Computed values

At the DFT-PBEsol level, Mg on the Sc site (Mg_Sc) in rhombohedral In1 Pd4 Sc2 Zn1 [R-3m] (1 in 8) shows a substitution energy E_sub of 0.73 eV.
According to r2SCAN+SOC, Cu on the Zn site (Cu_Zn) (site 1 of 4) in trigonal Mo1 Ta3 Zn8 [P3m1] (1 in 24) (remark: doubtful: it includes the strain energy of another functional's geometry) has a substitution energy E_sub of 0.25 eV.
At the MS-PBEl level, Pt on the B site (Pt_B) in hexagonal magnesium boronitride [P6_3/mmc] (1 in 6) (remark: doubtful: it includes the strain energy of another functional's geometry) shows a substitution energy E_sub of 4.64 eV.
According to DFT-HSE06, Cu on the Fe site (Cu_Fe) in tetragonal Fe4 P2 Sc1 [P4_2/mnm] (1 in 16) (remark: doubtful: it includes the strain energy of another functional's geometry) has a substitution energy E_sub of 0.48 eV.
According to r2SCAN+rVV10, Pd on the Li site (Pd_Li) in ilmenite lithium metaniobate (1 in 8) has a substitution energy E_sub of 5.07 eV.
According to DFT-PBEsol, Pb on the In site (Pb_In) (site 1 of 3) in tetragonal In5 Ni1 Rh4 [P4/mmm] (1 in 20) has a substitution energy E_sub of 1.37 eV.
At the r2SCAN+SOC level, Ca on the La site (Ca_La) in tetragonal Bi1 La2 O2 [I4/mmm] (1 in 10) (remark: doubtful: it includes the strain energy of another functional's geometry) shows a substitution energy E_sub of 1.36 eV.
At the rev-vdW-DF2 level, Ta substituting for La in MgLa2GeO6 [R-3] (1 in 6) (remark: doubtful: it includes the strain energy of another functional's geometry) shows a substitution energy E_sub of 4.57 eV.
At the DFT-HSE06 level, Ga on the Si site (Ga_Si) (site 1 of 6) in triclinic As2 Pt1 Si3 [P1] (1 in 18) (remark: doubtful: it includes the strain energy of another functional's geometry) shows a substitution energy E_sub of 0.54 eV.
At the PET-OMat-S (machine-learned potential) level, Ta on the Zr site (Ta_Zr) (12-fold site) in trigonal Sb2 Si1 Zr6 [P31m] (1 in 18) shows a substitution energy E_sub of 0.65 eV.
According to PET-OMat-S (machine-learned potential), Au on the Al site (Au_Al) in gamma′-trinickel aluminide (1 in 8) has a substitution energy E_sub of 2.40 eV.
At the DFT-HSE06 level, Sn on the Si site (Sn_Si) in cubic C1 Sc3 Si1 [Pm-3m] (1 in 7) (remark: doubtful: it includes the strain energy of another functional's geometry) shows a substitution energy E_sub of -0.54 eV.
According to DFT-PBEsol, Si on the P site (Si_P) in monoclinic As1 In5 P2 Sb2 [Cm] (1 in 6) (remark: doubtful) has a substitution energy E_sub of 1.21 eV.
At the DFT (LDA) level, Pd on the Au site (Pd_Au) in rhombohedral Au1 Ni2 Sn4 [R-3m] (1 in 4) (remark: doubtful: it includes the strain energy of another functional's geometry) shows a substitution energy E_sub of -0.59 eV.
At the MACE-MPA-0 (machine-learned potential) level, Ta on the Zr site (Ta_Zr) in orthorhombic F1 Nb1 O4 Zr1 [P222_1] (1 in 4) shows a substitution energy E_sub of 2.07 eV.
At the DFT-HSE06 level, Li on the Mg site (Li_Mg) in cubic Mg1 Pd1 Pt6 [Fm-3m] (1 in 4) (remark: doubtful) shows a substitution energy E_sub of 0.79 eV.